First-principles data

Task: estimate the r²SCAN+rVV10 result for RbBeSb (P6₃/mmc, no. 194).
Answer: net spin moment 0.0 μB/atom

Task: estimate the r²SCAN+rVV10 result for Ba₃Cd₂Sb₂Te₂ (P-3m1, no. 164).
Answer: net spin moment 0.0 μB/atom

Task: estimate the r2SCAN meta-GGA result for Er2Al3Si2 (C2/m) (remark: 4f moments left out).
Answer: net spin moment 0.0 μB/atom

Task: estimate the r²SCAN+rVV10 result for Cu5Ti2I13 (P1).
Answer: net spin moment 0.0 μB/atom

Q: What does r²SCAN+rVV10 give for Bi2Ge3Te6 (R-3m)?
A: The net spin moment is 0.0 μB/atom.

Q: What does HSE06 hybrid DFT give for Ba₂HfReO₆ (P4/mmm, no. 123)?
A: The net spin moment is 0.0 μB/atom.

Task: estimate the r²SCAN+rVV10 result for CsThCl₃F₂ (Pnma, no. 62).
Answer: net spin moment 0.0 μB/atom

Task: estimate the r2SCAN meta-GGA result for UTa₃WC₅ (R3m, no. 160) (remark: the magnetic order is undecided).
Answer: net spin moment 0.0 μB/atom

Q: What does r2SCAN meta-GGA give for TlReCl6 (F-43m)?
A: The net spin moment is 0.2 μB/atom.

Q: What does r²SCAN+rVV10 give for BaCrSi₂O₆ (I4/mmm, no. 139)?
A: The net spin moment is 0.0 μB/atom.

Task: estimate the r²SCAN+U result for V₃O₄ (I4₁md, no. 109).
Answer: net spin moment 0.0 μB/atom

Q: What does r2SCAN meta-GGA give for Ti₂NbPb (P4₂/mmc, no. 131)?
A: The net spin moment is 0.5 μB/atom.

Task: estimate the r²SCAN+U+rVV10 result for CsTiCl4 (P4/mmm) (remark: the magnetic order is undecided).
Answer: net spin moment 0.0 μB/atom

Q: What does r2SCAN meta-GGA give for RbInH2 (C2/m)?
A: The net spin moment is 0.0 μB/atom.

Task: estimate the r2SCAN meta-GGA result for Y₂Mg₂Ru (I4/mmm, no. 139).
Answer: net spin moment 0.0 μB/atom

Q: What does r2SCAN meta-GGA give for Cr₂Ir₃B₄ (Cmmm, no. 65)?
A: The net spin moment is 0.0 μB/atom.

Q: What does r2SCAN meta-GGA give for Ra2MnReO6 (P-3m1)?
A: The net spin moment is 0.0 μB/atom.

Q: What does r2SCAN meta-GGA give for Bi2Mn5O12 (R-3) (remark: the magnetic order is undecided)?
A: The net spin moment is 0.4 μB/atom.

Q: What does r2SCAN meta-GGA give for SrB₂O₃F₂ (P2₁/c, no. 14)?
A: The net spin moment is 0.0 μB/atom.

Q: What does r2SCAN meta-GGA give for NaBa2NbO4(O2) (Amm2)?
A: The net spin moment is 0.0 μB/atom.

Q: What does r²SCAN+U+rVV10 give for NbVBr2Cl4 (C2)?
A: The net spin moment is 0.0 μB/atom.

Task: estimate the HSEsol result for RbPt2Se3 (R-3m).
Answer: net spin moment 0.0 μB/atom

Q: What does DFT (PBE) give for MgPt (P213)?
A: The net spin moment is 0.0 μB/atom.

Q: What does r2SCAN meta-GGA give for scotlandite (lead sulfite)?
A: The net spin moment is 0.0 μB/atom.